Computed values

Within optB88-vdW//rev-vdW-DF2, the dissociation of adsorbed CHNH into adsorbed HCN and H on the Si/Ti-terminated Ti5Si3(0001) surface (remark: not checked against measurements; the program warned about an electronic state; its magnetic state may differ from rev-vdW-DF2's) is found to have a reaction energy at infinite separation of the adsorbed species of -1.70 eV.
The reaction OH* + Hacac → acac* + H2O (Hacac = acetylacetone (enol)) on amorphous MoO3 with 4.1 × 10¹⁴ OH/cm² (model of Mo native oxide) (cell footprint 1.46 nm²) was studied in HSE06-D3(BJ)//r2SCAN+rVV10 (remark: not checked against measurements; one patch of a glass that a learned potential made), where its E(adsorbed products) − E(separated reactants) equals -0.56 eV, its E(separated products) − E(separated reactants) equals 0.66 eV, its overall reaction energy, separated reactants to separated products (annealed surface) equals -0.20 eV and its gaseous product desorption energy equals 1.22 eV.
The reaction AsH3 → AsH2* + H* (opening one of the surface's Si-Si bonds) on H-terminated Si(100)-(2×1), one H per surface dimer atom (cell footprint 1.18 nm²) was studied in rev-vdW-DF2//r2SCAN+rVV10 (remark: not checked against measurements), where its E(adsorbed products) − E(separated reactants) equals -0.43 eV.
Within rev-vdW-DF2, the reaction AlH(Cp)* → AlH* + (Cp)* on Al/Ni-terminated NiAl(110) (remark: this method puts whole depositions too far uphill) is found to have a reaction energy at infinite separation of the adsorbed species of 0.26 eV.
Within RPBE//rev-vdW-DF2, the reaction SiH3F* → SiH3* + F* on Si-terminated CoSi2(111) (remark: not checked against measurements) is found to have a reaction energy at infinite separation of the adsorbed species of -0.42 eV.
Within RPBE//rev-vdW-DF2, surface decomposition of Al(C2H5)3Br* to Al(C2H5)3* + Br* on the Al termination of Al3Ta(110) (remark: this method puts whole depositions too far uphill) is found to have a reaction energy at infinite separation of the adsorbed species of 0.01 eV.
the H-elimination step cyclo[CH2CH2CH2CH2CH2CH]* → cyclo[CH2CH2CH2CH2CHCH]* + H* on an Rh(211) slab was studied in rev-vdW-DF2 (remark: not checked against measurements), where its reaction energy at infinite separation of the adsorbed species equals -0.58 eV.
The reaction O-SiH(NMe2)2* → O-SiH(NMeCH2)* + HNMe2 (hydrogen transfer between ligands; following O-H* + SiH(NMe2)3 → O-SiH(NMe2)2* + HNMe2; the grafted Si is bonded to one O of the surface) on α-cristobalite SiO2(101) with 4.9 Q3 silanols (single Si-OH) per nm² (cell cross-section 1.63 nm² parallel to the surface) was studied in r2SCAN+rVV10 (remark: not checked against measurements; other bonds change too), where its reaction energy to the separated products equals 2.62 eV, its reaction energy, final state = products on the surface before desorption equals 1.42 eV and its ΔE_des of the gaseous product equals 1.20 eV.
The reaction O-H* + TiCl4 → O-TiCl3* + HCl at a full inhibitor layer of butanethiol (bound by BuSH + OH* → C4H9S* + H2O; 2.7 per nm²) on amorphous TiO2 surface with an OH density of 4.1 nm⁻² (cell footprint 1.46 nm²) was studied in HSE06-D3(BJ)//r2SCAN+rVV10 (remark: not checked against measurements; one patch of a glass that a learned potential made; the separated products may be too high), where its E(separated products) − E(separated reactants) equals -0.80 eV.
Within optB88-vdW//rev-vdW-DF2, the reaction Al(acac)(CH3)* → Al(CH3)* + acac* on Al-terminated θ-CuAl2(001) (acac: acetylacetonate) (remark: this method puts whole depositions too far uphill; the surface itself rearranges) is found to have a reaction energy at infinite separation of the adsorbed species of 0.62 eV.
The etch step *RuCl2 + *Cl → RuCl3(g) (the Ru is an adatom, and takes Cl from the terrace) on Ru(0001) bearing 4.0 terrace Cl per nm² (simulation cell with a 1.01 nm² cross-section parallel to the surface) was studied in RPBE//r2SCAN+rVV10 (remark: not checked against measurements; other bonds change too; the open-shell product is less sure), where its reaction energy including product desorption equals 3.76 eV and its energy change on desorption of the gaseous product equals 3.34 eV.
The reaction P (adatom) + Sb (top layer) → P (top layer) + Sb (adatom) (an adatom's exchange into the top layer) on clean GaSb(110) surface (cell cross-section 1.58 nm² parallel to the surface) was studied in rev-vdW-DF2//r2SCAN+rVV10 (remark: not checked against measurements), where its reaction energy equals -0.26 eV.